DFT results

Compound & Symmetry & Theory & Result \\
\hline
BaAg2GaGe & I4mm & MS0 & density of states within about 0.2 eV of the Fermi level 0.411 states/eV per atom \\
Ag2 Cu1 Sc1 & #99 & HSE06 hybrid DFT & density of states within about 0.2 eV of the Fermi level 0.356 states/eV per atom; mean Fermi velocity 6.843 10⁵ m/s \\